Simulation summary

When RuTaLiSi in F-43m, No. 216 is calculated with PBEsol, the lattice constant a is 5.987 Å, the theoretical density is 9.812 g/cc and the average distance from each atom to its closest neighbor is 2.592 Å.

We ran HSE06 on Sc3GaSe3S3 in R3 and found that its formation energy from the elements is -1.59 eV atom⁻¹.

When MoLa4SbSe2 in P2/m, No. 10 is calculated with SevenNet-l3i5 (machine-learned potential), the formation energy from the elements is -1.00 eV atom⁻¹.

When Li3AuS2 in R32 is calculated with LDA, the formation energy from the elements is -0.87 eV atom⁻¹.

When C6H10Cl4N4Pt in P-1 (at 1.5 GPa) is calculated with HSE06+D3, the calculated band gap is 3.87 eV.

We ran HSE06 on CrAgRb2I6 in P-3m1, No. 164 (in the ferromagnetic phase) and found that its max. atomic spin moment m_s is 3.231 μB.

When Mo2ZrSe4Te2 in Cm, No. 8 is calculated with r²SCAN+rVV10, the shortest Se nearest-neighbour distance is 2.499 Å and the longest Se–X distance (X = first-shell neighbor) is 2.708 Å.

When Zn2CdMg3S6 in Cm, No. 8 is calculated with evGW@r²SCAN, the calculated band gap is 4.48 eV.

We ran LDA on 2H-VS2 and found that its electronic density of states near the Fermi level (within about 0.2 eV) is 1.030 states/eV per atom and its max. atomic spin moment m_s is 0.027 μB.

We ran PBEsol on ordered Mg0.5Cd0.5Se in P-6m2, No. 187 and found that its K_0 is 54 GPa.

When GaVO3 in R3c, No. 161 is calculated with r2SCAN, the theoretical density is 5.601 g/cc, the average distance from each atom to its closest neighbor is 1.936 Å, the lattice constant a is 5.045 Å, the cell parameter along the c axis is 13.61 Å and the V-site bond length averaged over the 6 nearest neighbours is 2.023 Å.

We ran SCAN+rVV10 on NbMo2Se2Te4 in P3m1, No. 156 and found that its electronic density of states near the Fermi level (within about 0.2 eV) is 0.522 states/eV per atom.

When HfRb4O4 in I-42m, No. 121 is calculated with SevenNet-0+D3(BJ) (machine-learned potential), the C44 is 4.97 GPa, the Poisson's ratio (Voigt–Reuss–Hill average) is 0.237, the polycrystalline P-wave velocity is 2.487 km s⁻¹, the v_t (polycrystal) is 1.460 km s⁻¹ and the Debye temperature from elastic constants is 156.7 K.

We ran Hartree-Fock on Na3Ag3Bi2 in R-3m and found that its optical absorption threshold at 10 per micron is 5.466 eV, its reflectance (589 nm) is 20.31 %, its real part of the complex refractive index at 589 nm is 2.641, its extinction coefficient at 589 nm is 0.000, its real part of the complex refractive index at 193 nm is 4.931 and its extinction coefficient at 193 nm is 2.656.

When AlScLa2O6 in C2/m, No. 12 is calculated with PBEsol, the K_0 is 179 GPa.

We ran rVV10+SOC on VCrB4 in Pmma and found that its electronic density of states near the Fermi level (within about 0.4 eV) is 0.532 states/eV per atom, its max. atomic spin moment m_s is 1.226 μB and its largest single-atom μ_orb (magnitude) is 0.019 μB.